DFT results

Compound; System; Theory; Shortest centre–ligand Ag–O bond length [Å]; r_max(Ag–O), central atom to ligand [Å]; Shortest centre–ligand Ag–C bond length [Å]; r_max(Ag–C), central atom to ligand [Å]; IAO atomic charge at the Ag centre [e]; Bader charge of the central Ag atom [e]
gaseous Ag(hfac)(vtms); hfac: hexafluoroacetylacetonato, vtms: vinyltrimethylsilane; PBE0-D3(BJ); 2.193; 2.197; 2.209; 2.212; 0.81; 0.66